First-principles data

* free-standing (100) slab of tetragonal (P42/nmc) HfO2 with 8 cation layers, indexed on a 3.6 × 3.6 × 5.2 Å cell, with 1 × (O replaced by 2 Cl) on each face per 37 Å² cell: r2SCAN+rVV10 (remark: not checked against measurements; it may have no barrier to the lower form; only metastable; the k-mesh can miss a band edge) electron affinity (from the bulk band edge, mean of both faces) 4.00 eV
* Zr2Al2O7 (amorphous), reaction Al-O + HF → Al-F + H-O of one molecule with one Al-O bond, lowest found in a search over such bonds: r2SCAN+rVV10 (remark: this method missed its lab check on reaction energies; a learned potential made the glass; the search is unsure in glasses with a metal; the attacked bond doesn't fully break) reaction energy (from the free gas and the empty glass, negative if favourable) -1.34 eV
* Ru(10-15) with adsorbed CNC(CH3)NC: optB88-vdW//rev-vdW-DF2 (remark: the same calculation in rev-vdW-DF2 missed its lab check) formation energy (against CH4(g), NH3(g) and H2(g)) 4.15 eV
* near-interface Si dangling bond with two C and one N back-bonds at nitrided SiO2 on 4H-SiC(11-20), 0.6 Å into the 4H-SiC from interface 2, total charge 0, reaction: Si• + H2O → Si-OH + H: r2SCAN (remark: one path at one site in one model; the bonds that change differ from those named; an end point may not be fully relaxed; the reactants have a lower arrangement; only H's modes are counted; not checked against measurements) zero-point correction to the forward barrier (with hydrogen) -0.175 eV, zero-point correction to the forward barrier (with deuterium) -0.123 eV, zero-point correction to the reverse barrier (with hydrogen) 0.054 eV, zero-point correction to the reverse barrier (with deuterium) 0.038 eV, zero-point correction to the reaction energy (with hydrogen) -0.229 eV, zero-point correction to the reaction energy (with deuterium) -0.162 eV
* Cu (Fm-3m), Ag on Cu's site next to a vacancy of Cu, in the lowest form on its migration path: RPBE (remark: the same calculation in PBEsol missed its lab check) lowest principal value of the elastic dipole (positive if it expands the crystal) 0.6 eV, middle principal value of the elastic dipole (positive if it expands the crystal) 2.4 eV, highest principal value of the elastic dipole (positive if it expands the crystal) 2.7 eV
* Al7InN8 (#8), tungsten at an interstitial site (W_i), an ordered alloy: r2SCAN distance from the W atom to its nearest neighbour, N (charge +6) 1.82 Å, distance from the W atom to its nearest neighbour, N (charge +5) 1.81 Å, distance from the W atom to its nearest neighbour, N (charge +2) 2.12 Å, distance from the W atom to its nearest neighbour, N (charge +1) 2.24 Å, distance from the W atom to its nearest neighbour, N (charge 0) 1.88 Å
* amorphous LaAlO3, reaction La-O + HF → La-F + H-O of one molecule with one La-O bond, at one 2.5 Å bond picked as typical, with the attacked La bonded to 8 O, and the leaving O to 1 Al and 3 La at angles of 92°, 98° and 104° to the bond: PBE0-D3(BJ) on r2SCAN+rVV10 geometries (remark: a learned potential made the glass) calculated gap of the cell at Γ (before the molecule comes) 5.87 eV
* amorphous indium gallium zinc oxide with an atomic ratio of In:Ga:Zn = 1:1:2, In atom (neighbours O at 2.09, 2.16, 2.18, 2.24 and 2.34 Å; H at 2.20 Å; nearest metal Zn at 2.91 Å; 2.09 Å from the defect) at an O vacancy holding one H (charge 0; as H on metal; the missing O was bonded to 1 In, 1 Ga and 2 Zn; nearest metals Zn at 1.9 Å, Ga at 2.0 Å, In at 2.1 Å, Zn at 2.3 Å and Zn at 3.4 Å): LAK on r2SCAN geometries (remark: a learned potential made the glass; it may ionize in a larger cell; this form is never the stable one in HSE06) net s spin on the atom (in its PAW sphere) 0.003 electrons, net p spin on the atom (in its PAW sphere) 0.002 electrons, net d spin on the atom (in its PAW sphere) 0.001 electrons
* near-interface O vacancy with both H and F added, for a-Al2O3 on a-InGaZnO4, 2.4 Å into the amorphous InGaZnO4 from interface 1: TASK (remark: one site in one model; shallow levels aren't counted) stable charge with the Fermi level at the VBM of amorphous InGaZnO4 2 e, stable charge with the Fermi level at the CBM of amorphous InGaZnO4 0.00 e
* Rh(EtCp) adsorbed on Rh(111) precovered with 3.0 I per nm², 1.01 nm² cell: rev-vdW-DF2 net Bader charge on the adsorbate 0.22 e, work function change on adsorption -0.51 eV, highest harmonic wavenumber of the adsorbate 3148 cm-1
* neutral Rb atom interacting with a neutral Lu atom in vacuum, lowest electronic state found, relative to the separate atoms: scalar-relativistic LDA (remark: not checked against measurements) interaction energy (2.4 Å apart) 1.249 eV, interaction energy (2.6 Å apart) 0.538 eV, interaction energy (2.8 Å apart) 0.144 eV, interaction energy (3 Å apart) -0.059 eV, interaction energy (3.25 Å apart) -0.213 eV
* amorphous ternary oxide containing indium and gallium in a mole ratio of 3 to 1, In atom (bonded to 6 O; 3.72 Å from the defect) at interstitial H (charge -1; as H on metal; nearest metals Ga at 1.5 Å, Ga at 3.0 Å, In at 3.0 Å, Ga at 3.1 Å and Ga at 3.2 Å): r2SCAN (remark: not checked against measurements; a learned potential made the glass; usually not the lowest form at this charge; without the cell's charged background, about 0.2 eV higher per unit of positive charge; with the core hole its sign may differ) initial-state In 1s binding-energy shift (relative to its element's mean in the defect-free film) 0.14 eV, initial-state In 1s binding-energy shift (relative to the same atom without the defect) -0.12 eV